Simulation summary

When O2* splitting into 2 O* on Ru(10-15) precovered with 2.4 Me-amd per nm² (1.69 nm² cell, Me-amd: N,N'-dimethylacetamidinate) is calculated with harmonic transition-state theory on optB88-vdW//rev-vdW-DF2 (remark: the same calculation in rev-vdW-DF2 missed its lab check on clean surfaces' barriers), the log10(k_rev/s⁻¹) at 300 °C, per site at unit coverages is -17.6.
We ran harmonic transition-state theory on RPBE//rev-vdW-DF2 on CH3OH(ads) → CH2OH(ads) + H(ads) on Mo(110) at a N(CH3)2 precoverage of 4.5 nm⁻² (slab area 1.12 × 10⁻¹⁴ cm² per cell) (remark: the layer rearranges into a higher form than its reference, and a lower one may exist) and found that its log10(k_rev/s⁻¹) at 300 °C, per site at unit coverages is 8.8 and its log₁₀ of the reaction probability per gas-surface collision at 300 °C, without blocking by the layer is -13.5.
We ran harmonic transition-state theory on r2SCAN+rVV10//rev-vdW-DF2 on the reaction CH3CH2I* → CH2CH2I* + H* on Rh(111) precovered with 3.0 CH2CHCH2 per nm² (1.01 nm² cell) (remark: the same calculation in rev-vdW-DF2 missed its lab check on clean surfaces' barriers; the layer rearranges into a higher form than its reference, and a lower one may exist; an adsorbed state may be short-lived; the slab's lower magnetic state isn't used) and found that its log10(k_rev/s⁻¹) at 300 °C, per site at unit coverages is 6.3.
When SiH3Cl(ads) → SiH3(ads) + Cl(ads) on MoSi2(112) (tetragonal, Si termination, F precoverage 16.9 nm⁻²) (slab area 1.24 × 10⁻¹⁴ cm² per cell) is calculated with harmonic transition-state theory on r2SCAN+rVV10//rev-vdW-DF2 (remark: the same calculation in rev-vdW-DF2 missed its lab check on clean surfaces' barriers; the surface itself rearranges; the layer rearranges into a higher form than its reference, and a lower one may exist; the layer has a lower arrangement that the search missed; may include a further rebuilding of the surface), the log10(k_rev/s⁻¹) at 300 °C, per site at unit coverages is -1.8.
When the reaction Ir(EtCp)(cod)* + O* → Ir(cyclo[CCH2CH2CHCHCH2CH2CH])(EtCp)* + OH* on Ir(100) (cod: 1,5-cyclooctadiene) is calculated with harmonic transition-state theory on RPBE//rev-vdW-DF2 (remark: an adsorbate's ring lies on the surface, and has nearly left its metal), the log10(k_rev/s⁻¹) at 300 °C, per site at unit coverages is -17.5.
When Ni(PF3)4* → Ni(PF3)3* + PF3* on Al-terminated Ni2Al3(10-11) is calculated with harmonic transition-state theory on rev-vdW-DF2 (remark: this method missed its lab check on barriers; an adsorbate has partly split; only an estimate, as no saddle converged), the log10(k_rev/s⁻¹) at 300 °C, per site at unit coverages is -14.2.
When the surface reaction Si2H6* → SiH3SiH2* + H* over PtSi(011), Si-terminated, axes b < a < c, with a preadsorbed Cl density of 6.3 per nm² (slab area 1.58 × 10⁻¹⁴ cm² per cell) is calculated with harmonic transition-state theory on rev-vdW-DF2 (remark: this method missed its lab check on clean surfaces' barriers; the surface itself rearranges), the log10(k_rev/s⁻¹) at 300 °C, per site at unit coverages is 10.0.
We ran harmonic transition-state theory on rev-vdW-DF2 on the reaction OH* → H* + O* on Al/Rh-terminated RhAl(110) precovered with 5.9 Al(CH3) per nm² (slab area 1.01 × 10⁻¹⁴ cm² per cell) (remark: this method missed its lab check on clean surfaces' barriers; an adsorbed state may be short-lived; the layer rearranges into a higher form than its reference, and a lower one may exist; only an estimate, as no saddle converged) and found that its log10(k_rev/s⁻¹) at 300 °C, per site at unit coverages is 10.3.
When the surface reaction chd(ads) → cyclo[CH2CHCHCHCHCH](ads) + H(ads) on Cu(111) (chd: 1,3-cyclohexadiene) is calculated with harmonic transition-state theory on RPBE//rev-vdW-DF2, the log10(k_rev/s⁻¹) at 300 °C, per site at unit coverages is 7.6 and the log10 of the reactive sticking coefficient at 300 °C is -17.1.
We ran harmonic transition-state theory on optB88-vdW//rev-vdW-DF2 on the reaction NbCp2* + H* → Nb(Cp)* + CpH* on Si-terminated NbSi2(10-12) (remark: the same calculation in rev-vdW-DF2 missed its lab check on barriers; a lower path, on which other bonds change too, may exist; the barrier may be far too high, as the path may not begin at the reactant's lowest pose; the path's real top is probably higher; only an estimate, as no saddle converged) and found that its log10(k_rev/s⁻¹) at 300 °C, per site at unit coverages is -8.8.
We ran harmonic transition-state theory on r2SCAN+rVV10//rev-vdW-DF2 on the reaction [CH3][N]1[SiH]2[N]([CH3])[C]12[CH3]* → [CH3][N]1[Si]2[N]([CH3])[C]12[CH3]* + H* on Co(0001) (remark: the same calculation in rev-vdW-DF2 missed its lab check on barriers; it probably has a faster way to split) and found that its log10(k_rev/s⁻¹) at 300 °C, per site at unit coverages is 11.0 and its log10 of the reactive sticking coefficient at 300 °C is 0.0.
We ran harmonic transition-state theory on rev-vdW-DF2 on the reaction Co(CO)3* → Co(CO)2* + CO* on Si-terminated CoSi2(111) precovered with 2.7 Co per nm² (1.12 nm² cell) (remark: this method missed its lab check on clean surfaces' barriers; the program warned about an electronic state) and found that its log10(k_rev/s⁻¹) at 300 °C, per site at unit coverages is 10.1.
We ran harmonic transition-state theory on rev-vdW-DF2 on the Cl-transfer step from adsorbed Al(CH3)3Cl to the W(110) surface, Al(CH3)3Cl* → Al(CH3)3* + Cl* (remark: this method missed its lab check on barriers; only an estimate, as no saddle converged; further bonds break past the saddle) and found that its log10(k_rev/s⁻¹) at 300 °C, per site at unit coverages is 11.4.
We ran harmonic transition-state theory on RPBE//rev-vdW-DF2 on the decomposition of MoN(CO)2* to Mo(CO)2* + N* on the Mo/N-terminated (001) surface of β-Mo2N (remark: the surface itself rearranges) and found that its log10(k_rev/s⁻¹) at 300 °C, per site at unit coverages is 2.8.
When the F-transfer step from adsorbed POF3 to the Pt(111) surface, POF3* → PF2O* + F* is calculated with harmonic transition-state theory on RPBE//rev-vdW-DF2 (remark: the saddle is mainly another motion than the bond's breaking), the log10(k_rev/s⁻¹) at 300 °C, per site at unit coverages is 6.6 and the log10 of the reactive sticking coefficient at 300 °C is -16.4.
We ran harmonic transition-state theory on rev-vdW-DF2 on the reaction SiH2I2* → SiHI2* + H* on Si-terminated TaSi2(10-12) precovered with 7.9 CH3O per nm² (slab area 1.53 × 10⁻¹⁴ cm² per cell) (remark: this method missed its lab check on clean surfaces' barriers; the surface itself rearranges; the layer rearranges into a lower form than its reference; the layer has a lower arrangement that the search missed; counts from the reactant's rearranged layer; the top may be too high, as its layer is in a higher form than the reactant's; the search may have missed a lower arrangement of the layer; may include a further rebuilding of the surface) and found that its log10(k_rev/s⁻¹) at 300 °C, per site at unit coverages is 0.2.
We ran harmonic transition-state theory on rev-vdW-DF2 on the reaction CO* → C* + O* on Ni/Si-terminated NiSi(111) precovered with 8.6 CO per nm² (1.16 nm² cell) (remark: this method missed its lab check on clean surfaces' barriers; the surface itself rearranges; the layer rearranges into a higher form than its reference, and a lower one may exist; the barrier may be far too high, as the path may not begin at the reactant's lowest pose) and found that its log10(k_rev/s⁻¹) at 300 °C, per site at unit coverages is -9.7.
When the reaction CH* → C* + H* on Si-terminated HfSi(210) (axes b < c < a) is calculated with harmonic transition-state theory on rev-vdW-DF2 (remark: this method missed its lab check on barriers; the surface itself rearranges), the log10(k_rev/s⁻¹) at 300 °C, per site at unit coverages is 5.3.
We ran harmonic transition-state theory on rev-vdW-DF2 on scission of surface-bound Ti(HI)(NH)I3 into surface-bound Ti(NH)I3 and HI on the N/Ti termination of TiN(100) (remark: this method missed its lab check on barriers; a lower minimum than the products' lies just after the saddle) and found that its log10(k_rev/s⁻¹) at 300 °C, per site at unit coverages is 11.4.
When the reaction SiH2Cl2* → SiHCl2* + H* on Si-terminated Mo3Si(110) precovered with 8.9 Cl per nm² (1.35 nm² cell) is calculated with harmonic transition-state theory on optB88-vdW//rev-vdW-DF2 (remark: the same calculation in rev-vdW-DF2 missed its lab check on clean surfaces' barriers; the layer rearranges into a higher form than its reference, and a lower one may exist; the barrier may be too low, as DFT didn't follow the whole path), the log10(k_rev/s⁻¹) at 300 °C, per site at unit coverages is 4.1.
When the reaction Cu(C2H5)* + H* → Cu* + C2H6* on Al/Cu-terminated η2-CuAl(001) (axes b < c < a) is calculated with harmonic transition-state theory on RPBE//rev-vdW-DF2, the log10(k_rev/s⁻¹) at 300 °C, per site at unit coverages is 2.9.
When the reaction Si3H8* → SiH3SiHSiH3* + H* on Co/Si-terminated CoSi(100) precovered with 3.4 CH2CHCH2 per nm² (1.17 nm² cell) is calculated with harmonic transition-state theory on RPBE//rev-vdW-DF2 (remark: the layer rearranges into a higher form than its reference, and a lower one may exist), the log10(k_rev/s⁻¹) at 300 °C, per site at unit coverages is 10.3 and the log₁₀ of the reaction probability per gas-surface collision at 300 °C, without blocking by the layer is -14.2.
When SiHCl3* → SiHCl2* + Cl* over Si-terminated tetragonal WSi2(112) in the presence of 4.0 N(CH3)2 per nm² (slab area 1.24 × 10⁻¹⁴ cm² per cell) is calculated with harmonic transition-state theory on RPBE//rev-vdW-DF2 (remark: the barrier may be too low, as DFT didn't follow the whole path), the log10(k_rev/s⁻¹) at 300 °C, per site at unit coverages is 8.1 and the log₁₀ of the reaction probability per gas-surface collision at 300 °C, without blocking by the layer is -16.1.
When the reaction Mo((CH3)3CN)(N(CH3)2)2* → Mo((CH3)3CN)(N(CH3)2)* + N(CH3)2* on Si-terminated Mo5Si3(110) is calculated with harmonic transition-state theory on optB88-vdW//rev-vdW-DF2 (remark: the same calculation in rev-vdW-DF2 missed its lab check on barriers; a ligand is bound by another atom than usual; the barrier may be too low, as DFT didn't follow the whole path), the log10(k_rev/s⁻¹) at 300 °C, per site at unit coverages is 1.7.
We ran harmonic transition-state theory on optB88-vdW//rev-vdW-DF2 on the reaction SiH3CH3* → CH3* + SiH3* on Ru/Si-terminated CsCl-type RuSi(110) precovered with 3.1 PF3 per nm² (0.97 nm² cell) (remark: the same calculation in rev-vdW-DF2 missed its lab check on clean surfaces' barriers; the surface itself rearranges) and found that its log10(k_rev/s⁻¹) at 300 °C, per site at unit coverages is 7.2 and its log₁₀ of the reaction probability per gas-surface collision at 300 °C, without blocking by the layer is -4.1.
When Al(C2H5)I* → Al(C2H5)* + I* on D0₂₃-ZrAl3(110), Al-terminated is calculated with harmonic transition-state theory on RPBE//rev-vdW-DF2 (remark: no saddle was found on the path), the log10(k_rev/s⁻¹) at 300 °C, per site at unit coverages is 11.1.
We ran harmonic transition-state theory on rev-vdW-DF2 on the CH2N* → CH2* + N* step on the (101) face of Al/Cu-terminated θ-CuAl2 (remark: this method missed its lab check on barriers; the surface itself rearranges; a lower minimum than the products' lies just after the saddle) and found that its log10(k_rev/s⁻¹) at 300 °C, per site at unit coverages is -1.7.
We ran harmonic transition-state theory on RPBE//rev-vdW-DF2 on the surface reaction SiH2Cl2* → SiH2Cl* + Cl* on nickel-terminated δ-Ni2Si(100) (axes b < a < c) precovered with 13.4 silicon atoms/nm² (slab area 1.05 × 10⁻¹⁴ cm² per cell) (remark: the surface itself rearranges) and found that its log10(k_rev/s⁻¹) at 300 °C, per site at unit coverages is -2.8 and its log10 of the reactive sticking coefficient at 300 °C is -10.0.
We ran harmonic transition-state theory on RPBE//rev-vdW-DF2 on the reaction Hf(N(CH3)2)2CpN* → Hf(N(CH3)2)2(Cp)* + N* on Hf/N-terminated HfN(100) (remark: a lower minimum than the products' lies just after the saddle; only an estimate, as no saddle converged) and found that its log10(k_rev/s⁻¹) at 300 °C, per site at unit coverages is 9.0.
We ran harmonic transition-state theory on RPBE//rev-vdW-DF2 on the surface reaction Ta(CH3)2(NH2)Cl2(a) → Ta(CH3)2(NH)Cl2(a) + H(a) on the N termination of ε-TaN(10-11) (remark: the barrier may be far too high, as the path may not begin at the reactant's lowest pose) and found that its log10(k_rev/s⁻¹) at 300 °C, per site at unit coverages is -4.5.
We ran harmonic transition-state theory on RPBE//rev-vdW-DF2 on the surface reaction Al(CH3)2Cl_ad → Al(CH3)2_ad + Cl_ad on Al-terminated Al3Ta(110) in the presence of 8.6 coadsorbed C per nm² (slab area 1.4 × 10⁻¹⁴ cm² per cell) (remark: the surface itself rearranges; the layer rearranges into a higher form than its reference, and a lower one may exist; the layer rearranges into a lower form than its reference; the layer has a lower arrangement that the search missed; may include a further rebuilding of the surface; further bonds break past the saddle) and found that its log10(k_rev/s⁻¹) at 300 °C, per site at unit coverages is 5.1.